Simulation summary

Calculations on ordered PtGe0.5Si0.5 (space group P21/m) (+0.5% (001) biaxial strain) with DFT-PBEsol yield a longest Pt–X distance (X = first-shell neighbor) of 3.068 Å and an ε_zz (z normal to the (001) plane) of -0.523 %.

With DFT-PBE, we obtain for TiMoCo4 (space group P-6m2) (+2.4% [0001]/[1-100] shear strain) a DOS near E_F (about ±0.4 eV) of 1.534 states/eV per atom, a spin polarization near the Fermi level of -6.44 %, a maximum local spin moment of 1.013 μ_B, a strain energy of 1.545 meV per atom and a shear stress component of 1.686 GPa.